H atom elimination from HCHO upon gas-phase electron capture to leave the HCO⁻ anion by CCSD(T)//ωB97X-D3(BJ) (remark: not checked against measurements) => thermochemical threshold energy at 0 K 3.42 eV
dipolar dissociation (DD) channel e + W(O)H2 → O⁻ + [WH2]⁺ + e (gas phase, rearranged cation) by B2GP-PLYP-D3(BJ)//ωB97X-D3(BJ) (remark: not checked against measurements) => thermochemical threshold energy at 0 K 14.72 eV
ion-pair production in the gas phase (e + SnCl2(OH) → SnCl2⁺ + OH⁻ + e) by r2SCAN-D4//ωB97X-D3(BJ) (remark: not checked against measurements) => thermochemical threshold energy at 0 K 10.15 eV
electron-attachment-induced cleavage of vapor-phase CoF(CO)3 into neutral Co(CO)3 and the atomic fluorine anion by ωB97M-V//ωB97X-D3(BJ) (remark: not checked against measurements; a ground state's spin is unsure) => thermochemical threshold energy at 0 K 1.01 eV
gas-phase dissociative electron attachment e⁻ + C7F8 → C7F7 (SMILES F[C](F)c1c(F)c(F)c(F)c(F)c1F) + F⁻, parent molecule: octafluorotoluene by r2SCAN-D4//ωB97X-D3(BJ) (remark: not checked against measurements) => thermochemical threshold energy at 0 K 1.54 eV
gas-phase dissociative electron attachment e⁻ + ZrCl3(NHtBu) → ZrCl3⁻ + NHtBu by PBE0-D3(BJ)//ωB97X-D3(BJ) (remark: not checked against measurements; a ground state's spin is unsure) => thermochemical threshold energy at 0 K 2.79 eV
electron-induced heterolytic dissociation Si(SiH3)Cl3 → SiCl3⁻ + SiH3⁺ in the gas phase by B2GP-PLYP-D3(BJ)//ωB97X-D3(BJ) (remark: not checked against measurements) => thermochemical threshold energy at 0 K 8.45 eV
dipolar dissociation (DD) of an isolated B(CF3)3 molecule by electron impact to give CF3⁻ and isomerized B(CF3)2⁺ by r2SCAN-D4//ωB97X-D3(BJ) (remark: not checked against measurements) => thermochemical threshold energy at 0 K 8.30 eV